Simulation summary

When the (100) surface of tetragonal InGa4P5 in I-4m2 (d_slab = 3.9 Å) is calculated with HSE, the ionization potential (IP) is 5.85 eV. When Ta substituting for Ca (site 2 of 2) in two-layer pseudowollastonite (CaSiO3) in C2/c (1 in 6) is calculated with HSE, the lattice parameter along the a axis is 11.76 Å, the lattice parameter b is 6.714 Å, the cell length c is 10.67 Å, the average bond length at the dopant site (8 nearest neighbors) is 2.492 Å and the ΔV_atom/V_atom is -1.149 %. We ran PBEsol+D3(BJ) on a neutral H interstitial (H_i) in hexagonal Sr3Ca2Al5Sn in P-6m2 (pure-element reservoirs, 33-atom supercell) (remark: doubtful: it includes the strain energy of another functional's geometry) and found that its E_f is -0.43 eV. We ran GGA-PBEsol on S at the I position (S_I) in a sheet of CdI2 (1 out of 24) and found that its cell spin magnetic moment is 1 μ_B and its largest on-site spin moment is 0.510 μ_B. When the (100) surface of orthorhombic Mg2C3 in Pnnm (d_slab = 15.8 Å) is calculated with DFT-LDA, the E_vac − E_CBM is 3.44 eV. When rhombohedral Sc2ZnAl3 in R-3m is calculated with LDA (VWN), the D(E) averaged from about 0.4 eV below to about 0.4 eV above EF is 0.698 states/eV per atom. Experimentally, GeS2 (amorphous) has an optical gap of 3.07 eV (298 K, Tauc gap). When GeS2 in Fdd2 is calculated with HSE (remark: doubtful: it relaxed to a cell whose proportions differ from the given one's by over 8%), the calculated band-gap energy is 3.54 eV. When a neutral W vacancy in WO3 in P-421m (32-atom cell, W-rich) is calculated with PET-MAD-S 1.6 (machine-learned potential), the E_f is 13.47 eV. When a (001)-cut slab of CoPt (~7 Å thick, outermost Pt replaced by Rh) is calculated with optPBE-vdW, the work function φ is 5.20 eV. We ran HSEsol on Ca at the Y position (Ca_Y) (5-fold site) in orthorhombic Y5Co2Si in Fmmm (1 out of 20) and found that its D(E) averaged from about 0.4 eV below to about 0.4 eV above EF is 0.658 states/eV per atom. When H substituting for O in Be2BO3F in R-3c (1 in 18) is calculated with GGA-PBEsol, the cell spin magnetic moment is 1 μ_B and the largest on-site spin moment is 0.043 μ_B. We ran rVV10 on Ge substituting for Mo in 2H-MoSe2 in P63/mmc (1 in 8) and found that its energy of substitution is 3.98 eV.